Computed values

When YSc$_{3}$C$_{2}$Se$_{2}$ (P3m1, No. 156) is calculated with SevenNet-0 (machine-learned potential), the bulk modulus is 111 GPa.
We ran PBEsol on Li2Be2PBi (P4mm) (remark: doubtful: the gap is so narrow that the bands may be inverted) and found that its mean electron effective mass is 0.30 electron masses.
We ran AM05 on LiMnBr$_{4}$ (I$\bar{4}$, No. 82) and found that its net magnetic moment is 0.0 μB per atom.
When ordered CrTe$_{1.25}$Se$_{0.75}$ (R3, No. 146) is calculated with SevenNet-0 (machine-learned potential), the transverse speed of sound in a polycrystal is 2.198 km/s and the elastic Debye temperature is 257.3 K.
When ordered Cd$_{0.4}$Zn$_{0.6}$O (I$\bar{4}$m2, No. 119) is calculated with r2SCAN, the theoretical smallest direct gap is 0.475 eV. Measurements on Cd0.4Zn0.6O (alloy, wurtzite, P63mc) find an optical gap of 2.95 eV (direct, electrodeposited polycrystalline film, optical transmission).
We ran PBEsol on Ge2PtS2Te (P3m1) and found that its density of states within about 0.2 eV of the Fermi level is 0.614 states/eV per atom, its shear modulus (Hill average) is 23.04 GPa, its Young's modulus (Hill average) is 62.81 GPa, its elastic constant C11 is 118.2 GPa, its elastic constant C12 is 71.51 GPa and its elastic constant C13 is 64.56 GPa.
When Ta$_{2}$CrIr (P4/mmm, No. 123) is calculated with PBEsol, the volume is 15 Å³ per atom.
We ran PBEsol on VPd2Cu (P4/mmm) and found that its density of states within about 0.2 eV of the Fermi level is 0.844 states/eV per atom, its mean Fermi velocity is 3.595 10⁵ m/s, its shear modulus (Hill average) is 79.05 GPa, its Young's modulus (Hill average) is 209.5 GPa, its elastic constant C11 is 317.0 GPa and its elastic constant C12 is 127.7 GPa.
When CsRb3Ni2O4 (Amm2) is calculated with LDA, the largest spin moment on one atom is 1.106 μB.
When CaCo$_{2}$SiGe (I4mm, No. 107) is calculated with HISS, the lowest optical phonon at the zone centre (negative if imaginary) is 206.1 cm⁻¹.
We ran LDA on KCaClBr2 (Cmcm) and found that its hole mass (harmonic mean over directions) is 1.147 m_e, its shear modulus (Hill average) is 13.55 GPa, its Young's modulus (Hill average) is 34.99 GPa, its Poisson's ratio (Hill average) is 0.291, its longitudinal speed of sound in a polycrystal is 3.767 km/s and its transverse speed of sound in a polycrystal is 2.043 km/s.
When orthorhombic perovskite potassium niobium oxide is calculated with PBEsol, the lowest optical phonon at the zone centre (negative if imaginary) is -47.16 cm⁻¹, the mean electronic relative permittivity is 5.550 and the long-wavelength refractive index (mean over directions) is 2.356. As measured, KNbO3 (Amm2) has an electronic permittivity of 4.69 and a refractive index of 2.3.
When YZr3Al8 (R3m) is calculated with LDA, the volume is 18 Å³ per atom.
We ran PBEsol0 on HfPbO4 (I41md) (remark: doubtful: the cell and its end members may not have kept one structure) and found that its energy of mixing from PbO2 and HfO2 in the P42/mnm structure is 32.49 meV/atom.
We ran PBEsol on BaLaAuTe$_{3}$ (Cmcm, No. 63) and found that its mean electron effective mass is 0.52 electron masses.
We ran AK13 on KRb3Sr4Bi4 intermetallic (I4mm) (biaxially strained by +1.2% in the (001) plane) and found that its theoretical smallest direct gap is 2.616 eV.
We ran PBEsol on Ca3La3Al2GaSi3 (C2) and found that its formation energy is -0.6 eV per atom.
When Ti$_{2}$Pt$_{2}$GeSi (R3m, No. 160) (uniaxial [0001] strain of -1.5%) is calculated with r2SCAN, the mean transverse strain is 0.415 %.
When Hg2Cd3SSe4 (Imm2) is calculated with PBEsol, the lowest optical phonon at the zone centre (negative if imaginary) is 20.74 cm⁻¹.
When Zn$_{3}$RhGa$_{2}$ (Immm, No. 71) is calculated with PBEsol (remark: without LO-TO splitting), the highest zone-center phonon frequency is 298 cm⁻¹.
When KAsF$_{4}$ (C2, No. 5) (+1.5% (001) biaxial strain, out-of-plane dimension fixed) is calculated with G0W0+BSE, the binding energy of the lowest direct exciton is 2.306 eV, the energy of the lowest bright exciton is 6.291 eV and the refractive index at 589 nm with excitons is 1.493.
We ran HSE06 on Y$_{3}$TaSe$_{7}$ (Cmcm, No. 63) and found that its theoretical band gap is 1.1 eV.
We ran PBEsol on layered LiRhO$_{2}$ (remark: without LO-TO splitting) and found that its highest zone-center phonon frequency is 508 cm⁻¹.
When W$_{2}$MoGeC$_{4}$ (P3m1, No. 156) ((11$\bar{2}$0) in-plane biaxial strain of +0.5%) is calculated with PBEsol, the lowest optical phonon at the zone centre (negative if imaginary) is 46.42 cm⁻¹.